Computed values

hexagonal HfB2 (hafnium diboride) (space group P6/mmm), N hopping between interstitial positions, N adjacent to 1 B at the highest saddle for diffusion parallel to the (001) plane
functional: r²SCAN
vibrational energy ħω of N in the fixed host (lower of two modes across the path): 99 meV
vibrational energy ħω of N in the fixed host (higher of two modes across the path): 110 meV

tetragonal WSi2 (tungsten disilicide) (space group I4/mmm), N hopping between interstitial positions, highest-energy transition state of (001) in-plane migration, N with 2 Si and 2 W neighbors
functional: r²SCAN
vibrational energy ħω of N in the fixed host (lower of two modes across the path): 86 meV
vibrational energy ħω of N in the fixed host (higher of two modes across the path): 102 meV